Calculated properties

Within r2SCAN, Si8C7Ge (space group Pm) (+2.25% uniaxial strain along [001]) is found to have a N(E) within ~0.4 eV of E<sub>F</sub> of 0.078 states/eV per atom.
Within PBEsol, Ti<sub>6</sub>NbN<sub>7</sub> (space group R-3m) (P = 9 GPa) is found to have a N(E) within ~0.4 eV of E<sub>F</sub> of 0.412 states/eV per atom.
Within PBE, HfTa3O8 (space group P-4m2) (on the lattice of HfZr3O8) (remark: doubtful) is found to have a N(E) within ~0.4 eV of E<sub>F</sub> of 0.770 states/eV per atom.
spinel CuV<sub>2</sub>S<sub>4</sub> ((110) biaxial strain, ε<sub>∥</sub> = -3%, ε<sub>⊥</sub> = 0) was studied in r2SCAN, where its N(E) within ~0.4 eV of E<sub>F</sub> equals 0.545 states/eV per atom, its near-E<sub>F</sub> spin polarization equals 87.18 % and its highest spin moment of any atom equals 1.509 μB.
Within PBEsol, HfZrNb<sub>2</sub>O<sub>8</sub> (space group Pm) (+0.75% uniaxial deformation along [001]) (remark: doubtful) is found to have a N(E) within ~0.4 eV of E<sub>F</sub> of 0.419 states/eV per atom.
LaMn3Si2 (space group P6/mmm) (no spin) was studied in PBE, where its N(E) within ~0.4 eV of E<sub>F</sub> equals 1.563 states/eV per atom.
Within LDA, ZrTi<sub>2</sub>SnTe<sub>8</sub> (space group C2/m) (-1.5% uniaxial deformation along [010]) is found to have a N(E) within ~0.4 eV of E<sub>F</sub> of 0.515 states/eV per atom.
Within PBEsol, Li<sub>3</sub>FeN<sub>2</sub> (space group Ibam) (+1% uniaxial deformation along [010]) is found to have a N(E) within ~0.4 eV of E<sub>F</sub> of 0.368 states/eV per atom, a near-E<sub>F</sub> spin polarization of -32.93 %, a highest spin moment of any atom of 0.646 μB, a strain-induced change in total energy of 0.452 meV atom⁻¹ and a uniaxial stress (+ tensile, − compressive) of 2.360 GPa.